First-principles data

crystal; symmetry; system; functional; remark; highest-frequency Γ mode without LO–TO splitting [cm⁻¹]
α-O; C2/m; at 3 GPa; HSE06+D3(BJ); without LO-TO splitting; 1744
GaBr2I; P-1; -; rVV10; without LO-TO splitting; 290